hydroxylated (101) face of α-cristobalite SiO2 with 4.9 OH nm⁻² present as single silanols, band of the O-H stretch of hydrogen-bonded OH bonded to Si (mixed with the O-H stretch of weakly hydrogen-bonded OH bonded to Hf and Si; one mode per cell) at the reacting site after the step O-HfCl3* + Me2NNH2 → O-HfCl2(NHNMe2)* + HCl (earlier: HfCl4 binds at O-H and loses Cl as HCl), cell covering 1.6 square nanometres by r2SCAN+rVV10 (remark: such values missed their lab check in r2SCAN+rVV10; the product may have lower forms; rough for a hydrogen-bonded group) -> band position with Morse anharmonic correction 3450 cm-1